MnRhIrO6 (space group P-31c), 193Ir Mössbauer spectrum by r2SCAN -> Ir IS vs. Ir metal -0.03 mm/s
tetragonal La₂IrPdAu (space group P4/nmm, No. 129), 193Ir Mössbauer parameters by r2SCAN -> Ir IS vs. Ir metal 3.38 mm/s
tetragonal La₂Ir₂In (space group P4/mbm, No. 127), 193Ir Mössbauer parameters by r2SCAN -> Ir IS vs. Ir metal 1.87 mm/s
orthorhombic YIr₂AlB (space group Cmcm, No. 63), 193Ir Mössbauer parameters by r2SCAN -> Ir IS vs. Ir metal 0.80 mm/s
monoclinic La₂IrSn₂ (space group C2/m, No. 12), 193Ir Mössbauer parameters by r2SCAN -> Ir IS vs. Ir metal 0.33 mm/s
trigonal Ba₃MgIr₂O₉ (space group P3̄m1, No. 164), 193Ir Mössbauer parameters by r2SCAN -> Ir IS vs. Ir metal -0.35 mm/s
Mg2Ir (space group I4/mmm), 193Ir Mössbauer spectrum by r2SCAN -> Ir IS vs. Ir metal -0.26 mm/s
tetragonal RhIrTaO₆ (space group P4₂nm, No. 102), 193Ir Mössbauer parameters by r2SCAN -> Ir IS vs. Ir metal -1.21 mm/s
monoclinic Ca₂Ir₂P (space group C2/c, No. 15), 193Ir Mössbauer parameters by r2SCAN -> Ir IS vs. Ir metal 0.94 mm/s
monoclinic Sr₄Ca₃Ir₂ (space group C2/m, No. 12), 193Ir Mössbauer parameters by r2SCAN -> Ir IS vs. Ir metal 2.01 mm/s
monoclinic Sr₂Ir₂Ge (space group C2/c, No. 15), 193Ir Mössbauer parameters by r2SCAN -> Ir IS vs. Ir metal 1.32 mm/s
HfIrAl5 (space group P4/mmm), 193Ir Mössbauer spectrum by r2SCAN -> Ir IS vs. Ir metal 0.60 mm/s
orthorhombic BaIrAl (space group Pnma, No. 62), 193Ir Mössbauer parameters by r2SCAN -> Ir IS vs. Ir metal 1.85 mm/s
tetragonal TiNbRhIr (space group I4̄m2, No. 119), 193Ir Mössbauer parameters by r2SCAN -> Ir IS vs. Ir metal 1.53 mm/s
orthorhombic Mg₈IrSn₂ (space group Immm, No. 71), 193Ir Mössbauer parameters by r2SCAN -> Ir IS vs. Ir metal 0.40 mm/s
La2MnIr3 (space group R-3m), 193Ir Mössbauer spectrum by r2SCAN -> Ir IS vs. Ir metal 1.09 mm/s